| Formula | System | Method | Remark | Activation energy E_a referenced to the adsorbed state [eV] | Energy of the transition state with respect to the separated reactants [eV] |
|---|---|---|---|---|---|
| amorphous HfO2 surface with an OH density of 6.7 nm⁻² | reaction CoCp(CO)2 → Co(C5H5)(CO)* + CO (CoCp(CO)2 = dicarbonyl(cyclopentadienyl)cobalt), cell footprint 1.19 nm² | optB88-vdW//r2SCAN+rVV10 | r2SCAN+rVV10 missed its lab check on barriers; a higher saddle may lie on the way; one patch of a glass that a learned potential made; other bonds change too; the saddle may be that of another motion | 1.59 | 0.56 |